First-principles data

- clean NiAl(110) surface, surface Al atom (bonded to 6 Ni and 2 Al, and to Ga of the adsorbate; 0.2 Å above the adsorbate-free surface's top heavy atom) beside intact adsorbed GaEt3, coverage 1.08 per nm²: r2SCAN+rVV10 (remark: at best metastable, as a reacted form is lower) shortest Al–Ni bond length 2.51 Å, longest Al–Ni bond length 2.66 Å, smallest bonded Al–Al distance 2.85 Å, longest Al–Al bond 2.90 Å, surface–adsorbate Al–Ga bond length 2.72 Å
- water attack facilitated by H3PO4(aq) on the SiN_x model cluster Si(NHSiH3)(OH)2-NHSiH3 with rupture of the Si–N bond, 3 further explicit waters, etchant at 1 mol/L, associative path: ωB97M-V/C-PCM//B3LYP-D4 (remark: this method missed its lab check; in ωB97M-V/SMD it lies below a neighboring minimum, so is no barrier from that side) Gibbs free energy of the second transition state (H transfer) relative to the separated reactants at 25 °C 28.2 kJ/mol
- amorphous-phase InGaZnO4, Zn atom (bonded to 4 O; 3.01 Å from the defect) at interstitial H (charge -1; as H on metal; nearest metals Zn at 1.6 Å, Ga at 1.9 Å, Zn at 2.7 Å, Zn at 3.0 Å and Zn at 3.6 Å): HSE06 on r2SCAN geometries (remark: such values missed their lab check; a learned potential made the glass; usually not the lowest form at this charge) ⁶⁷Zn C_Q 19.5 MHz
- two-atom system of uncharged Be and Tl in free space, lowest electronic state found, relative to the separate atoms: scalar-relativistic LDA (remark: not checked against measurements; lacks spin-orbit coupling, which matters here) E_int at R = 2.2 Å -0.840 eV, E_int at R = 2.4 Å -1.046 eV
- unsupported 6-cation-layer (001) slab cleaved from ferroelectric o-ZrO2 (Pca21), polar axis c, with 3 H2O taken up on each face and 1 × (H⁺ taken off on the positive face and H⁺ added on the negative face) per 27 Å² cell: LDA on r2SCAN+rVV10 geometries (remark: not checked against measurements) γ_surf (mean of both faces, relative to the crystal and free H2O at 0 K) -1.10 J/m^2, energy above the monoclinic bulk (space group P21/c), with H2O referenced to the free molecule at 0 K -266.2 meV per cation, polymorph energy of the bulk from which the slab was cut, measured from the monoclinic (P21/c) bulk 40.1 meV per cation
- CuAl2 [I4/mcm], H migration by the interstitial mechanism, no tunneling, in the fastest direction, along [001], under 1 bar of H2, as if the solution stayed dilute and no compound formed: RPBE + harmonic transition-state theory on rescaled r2SCAN geometries and vibrations (remark: not checked against measurements; in at least one functional the barrier is too small to resolve; rough, as the barrier is comparable to kT) log10 P (permeability in atoms/m/s, T = 100 °C) 11.6, log10 P (permeability in atoms/m/s, T = 400 °C) 14.7, log10 P (permeability in atoms/m/s, T = 800 °C) 16.1
- Zr-doped tetragonal HfO2 (P42/nmc) with 50% of the cation sites substituted, stress-free, one quasi-random Hf16Zr16O64 cell: r2SCAN+rVV10 density ρ 8.328 g/cm3, effective IR-active phonon frequency 178 cm^-1
- otherwise clean Si(001)-2×1, reaction Ga(CH3)2* → GaCH3* + CH3* (decomposition of an adsorbed fragment; the group's CH3 moves to a surface Si atom that is three or more bonds from its site, and its Ga atom bonds to a surface Si atom that is two bonds from its site) at the two atoms of one dimer (Si-Ga(CH3)2 and Si-CH3), 2.36 nm² cell: rev-vdW-DF2//r2SCAN+rVV10 (remark: r2SCAN+rVV10 missed its lab check on barriers; a state with two lone dangling bonds may have a lower, spin-polarized form) forward activation energy 0.25 eV, activation energy of the reverse reaction 1.19 eV
- the gas-phase dissociation YBr2 → YBr + Br: r2SCAN-D4//ωB97X-D3(BJ) (remark: not checked against measurements) bond cleavage energy at 0 K 4.79 eV
- Al_In with added H near the a-HfO2/a-In2O3 interface, 3.0 Å into the amorphous In2O3 from interface 1: r²SCAN (remark: one site in one model; this method missed its lab check) relaxed O-H bond length, charge +3 0.983 Å, harmonic ν(O-H) at charge state +3 3399 cm^-1, anharmonic ν(O-H), q = +3 3135 cm^-1, O-D stretch frequency in the harmonic approximation, charge state +3 2474 cm^-1, anharmonic O–D stretching-mode wavenumber (q = +3) 2335 cm^-1
- gaseous AsBr2, name: arsenic dibromide: PBE0-D3(BJ)//ωB97X-D3(BJ) (remark: not checked against measurements) IP_vert 8.51 eV, first adiabatic ionization energy 8.41 eV, VEA 1.61 eV
- amorphous In-Zn oxide (In:Zn = 1:3), O atom (bonded to 2 In and 1 Zn at 1.95 to 2.25 Å), defect-free, quenched sample 1: r2SCAN with semicore states (remark: such values missed their lab check; a learned potential made the glass) C_Q (e²qQ/h) of ¹⁷O -4.68 MHz